Compound & Case & Functional & Remark & Polar cation displacement in the armchair direction at s = 0.16 Å [Å] & Polar cation displacement in the armchair direction at s = 0.3 Å [Å] & Polar cation displacement in the armchair direction at s = 0.44 Å [Å] & Polar cation displacement in the armchair direction at s = 0.59 Å [Å] & Polar cation displacement in the armchair direction at s = 0.75 Å [Å] \\
\hline
SnS-type Sn$_2$STe monolayer, SnS side up and SnTe side down & coherent polarization switching at fixed lattice, s = path length over all atoms & r2SCAN+rVV10 & not checked against measurements & 0.41 & 0.33 & 0.24 & 0.13 & 0.00 \\